DFT results

Compound, Symmetry, Case, Functional, Remark, Result, observed
ordered Si0.5Ge2.5N4, Pm, -2% (010) biaxial strain, PBE+D3(BJ), -, m_e* 0.31 mₑ, -
tantalum iridium sulfide (TaIrS4), P2/m, -, PBE+D3(BJ), -, crystal density 7.628 g/cc; mean nearest-neighbour distance 2.405 Å; lattice parameter along the a axis 5.581 Å; b 3.473 Å; unit-cell parameter c 5.637 Å; lattice parameter β (conventional cell) 92.62 °, -
α-CsCl, Pm-3m, -, HSE06@PBE, -, calculated minimum direct band gap 6.652 eV, "band gap 8.3 eV (CsCl type, mostly low-temperature values)"
WC-type niobium nitride, -, -, WC, -, density of states N(E) averaged over approximately E_F ± 0.2 eV 0.118 states/eV per atom, -
CdI2-type hafnium disulfide, -, -1% (0001) biaxial strain, HSE, -, calculated minimum direct band gap 2.664 eV, -
NaSr2LaTi4O12, P-42m, -, PET-OMat-S (machine-learned potential), -, average volume per atom 12.0 Å3/atom, -
cesium titanium selenide (Cs4TiSe4), P-43m, -, GGA-PBE, doubtful, harmonic mean of the directional hole effective masses 2.271 mₑ, -
hcp copper, -, -, r²SCAN, without LO-TO splitting, highest phonon wavenumber at q = 0 (without LO–TO splitting) 255 cm-1, -